Simulation summary

* In-Ga-Zn oxide (amorphous, 2:1:3 metal atomic ratio), O atom (bonded to 3 In and 1 Zn; 2.74 Å from the defect) at an O vacancy holding one H (charge +1; as H on metal; the missing O was bonded to 2 In and 2 Zn; nearest metals Zn at 1.8 Å, In at 2.0 Å, In at 2.5 Å, Zn at 2.7 Å and In at 3.5 Å): r2SCAN meta-GGA (remark: such values missed their lab check; a learned potential made the glass; the sign means little, as η is near 1) quadrupole coupling C_Q of ¹⁷O -1.00 MHz, field-gradient asymmetry η 0.94
* a-In-Ga-O (cation ratio In:Ga = 1:2), O atom (bonded to 2 In and 1 Ga; to 2 In and 2 Ga without the defect; 3.68 Å from the defect) at interstitial H (charge -1; as a hydroxyl; nearest metals Ga at 2.5 Å, Ga at 2.6 Å, In at 2.8 Å, In at 3.0 Å and In at 3.1 Å): HSE06 on r²SCAN geometries (remark: such values missed their lab check; a learned potential made the glass; metals trap two of the electrons, and in HSE06 such forms are almost never as stable as charge +1; includes a lasting rearrangement of the glass) quadrupole coupling C_Q of ¹⁷O 5.21 MHz
* a-Ga-Zn-O (cation ratio Ga:Zn = 2:1), O atom (bonded to 2 Ga and 2 Zn; 3.65 Å from the defect) at interstitial H (charge +1; as a hydroxyl; nearest metals Ga at 2.4 Å, Ga at 2.5 Å, Zn at 2.5 Å, Ga at 2.6 Å and Ga at 3.4 Å): LAK on r²SCAN geometries (remark: such values missed their lab check; a learned potential made the glass; includes a lasting rearrangement of the glass) quadrupole coupling C_Q of ¹⁷O 2.46 MHz
* a-In-Zn-O (cation ratio In:Zn = 1:2), O atom (bonded to 1 In and 3 Zn; 2.99 Å from the defect) at interstitial H (charge -1; as H on metal; nearest metals Zn at 1.7 Å, In at 2.0 Å, Zn at 2.7 Å, In at 2.8 Å and Zn at 2.9 Å): HSE06 on r²SCAN geometries (remark: such values missed their lab check; a learned potential made the glass; usually not the lowest form at this charge; includes a lasting rearrangement of the glass) quadrupole coupling C_Q of ¹⁷O -2.55 MHz
* a-In-Ga-O (cation ratio In:Ga = 3:1), O atom (bonded to 3 In and 1 Ga at 1.90 to 2.34 Å), defect-free quenched configuration #6: HSE06 on r²SCAN geometries (remark: such values missed their lab check; a learned potential made the glass) quadrupole coupling C_Q of ¹⁷O 1.94 MHz
* melt-quenched amorphous InGaZnO$_{4}$ (quench rate 270 K/ps), O atom (bonded to 2 In and 1 Zn; 2.95 Å from the defect) at interstitial H (charge -1; as a hydroxyl; nearest metals Zn at 2.3 Å, Zn at 2.4 Å, In at 3.0 Å, Ga at 3.0 Å and In at 3.0 Å): LAK on r²SCAN geometries (remark: such values missed their lab check; a learned potential made the glass; metals trap two of the electrons, and in HSE06 such forms are almost never as stable as charge +1) quadrupole coupling C_Q of ¹⁷O 4.10 MHz
* a-In-Ga-O (cation ratio In:Ga = 1:5), O atom (bonded to 3 Ga; 3.85 Å from the defect) at interstitial H (charge -1; as a hydroxyl; nearest metals Ga at 2.4 Å, Ga at 2.5 Å, Ga at 2.5 Å, Ga at 2.7 Å and Ga at 2.8 Å): HSE06 on r²SCAN geometries (remark: such values missed their lab check; a learned potential made the glass; metals trap two of the electrons, and in HSE06 such forms are almost never as stable as charge +1) quadrupole coupling C_Q of ¹⁷O 5.37 MHz
* In-Ga-Zn oxide (amorphous, 1:2:1 metal atomic ratio), O atom (bonded to 1 In, 2 Ga and 1 Zn; 3.21 Å from the defect) at an O vacancy (charge 0; the missing O was bonded to 1 In and 2 Ga; nearest metals Ga at 1.6 Å, Ga at 1.6 Å, In at 2.9 Å, Ga at 3.1 Å and Zn at 3.1 Å): LAK on r²SCAN geometries (remark: such values missed their lab check; a learned potential made the glass) quadrupole coupling C_Q of ¹⁷O 1.34 MHz